DFT results

When Y₂Ru₃Si₃ in No. 129 is calculated with r2SCAN, the energy of formation is -0.9 eV per atom.
When La₃Ru₂Cu in No. 62 is calculated with r2SCAN, the computed band gap is 0.0 eV.
We ran r²SCAN+rVV10 on a (1 0 1)-oriented surface of Rb₂ZnSiO₄ in No. 82 (remark: may be polar) and found that its surface energy is 0.8 J/m².
When a (2 2 1)-oriented surface of cubic perovskite SrNbO₃ is calculated with r2SCAN, the surface energy is 1.4 J/m².
We ran r²SCAN+U on Mg₃₀CdFeO₃₂ in No. 123 and found that its volume is 9 Å³ per atom.
When In₂Ga₂V₂O₁₁ in No. 150 is calculated with r²SCAN+rVV10, the energy of formation is -2.2 eV per atom.
When a neutral V_Ni center in Sc₄NiPd₃ in No. 229 (Ni-rich conditions) is calculated with r2SCAN, the defect formation energy is 1.1 eV.
We ran r2SCAN on Ni2GaSi in P-6m2 and found that its bulk modulus is 167 GPa.
We ran r2SCAN on a (1 1 3̄)-oriented surface of Dy₁₅AsO₂₄ in No. 1 and found that its surface energy is 1.0 J/m².
We ran r2SCAN on GdZr₆TaO₁₆ in No. 1 and found that its volume is 12 Å³ per atom.
When Y₈W₁₁O₄₆ in No. 3 is calculated with r²SCAN+U, the volume is 14 Å³ per atom.
When a (101̄4)-oriented surface of Ta₆WFe₆ in No. 166 is calculated with r2SCAN, the surface energy is 3.1 J/m².
We ran r2SCAN on Mn2Sc3In2Ti4N8 in P-3m1 and found that its computed band gap is 0.0 eV.
We ran r2SCAN on B11C12N9 in P-6m2 and found that its density is 2.13 g/cm³, its energy above competing phases is 50 meV/atom and its cohesive energy is 7.07 eV/atom.
When CsLiB₂C₁₄ in No. 47 is calculated with r2SCAN, the energy of formation is -0.1 eV per atom.
We ran r2SCAN on TaNb in No. 131 and found that its bulk modulus is 186 GPa.